Simulation summary

With r²SCAN+rVV10, we obtain for Rb$_{2}$SnI$_{2}$Cl$_{2}$ (I4/mmm) a net magnetic moment μ of 0.0 Bohr magnetons per atom. With PET-OMat corrected by r²SCAN+rVV10, by classical dynamics, we obtain for Na$_{2}$DyCl$_{5}$ (P2$_{1}$/c) (element: Na, temperature: 600, vacancies: 2) a log10 of the Na tracer diffusion coefficient (or its upper bound) at 600 K with 2% Na vacancies, from MD with a DFT-corrected potential of -6.20 cm²/s, a log₁₀ σ_Na (ionic, 600 K, 2% of Na sites vacant, value or upper limit) of -1.52 log₁₀ of S/cm and a Na diffusion activation energy E$_{a}$ (2% of Na sites vacant, MD with a DFT-corrected MLIP) of 0.72 eV. Calculations on SnSe doped to 10^18 cm⁻³ with sodium, grown at 700 °C in 10^−2.5 bar of hydrogen with the anion chemical potential a fraction 1 of the way from the anion-poor to the anion-rich limit, and subsequently annealed at 275 °C with r²SCAN yield a log10 of the hole concentration in cm⁻³ of 20.40, an acceptor ionisation energy of 0.00104 eV, a log₁₀ of the concentration of compensating charges in cm⁻³ of 15.56 and a chemical potential excess over saturation of -0.623 eV. Calculations on the B-Ta$_{2}$O$_{5}$(111) surface with r²SCAN yield a surface energy per unit area of 1.0 J m-2.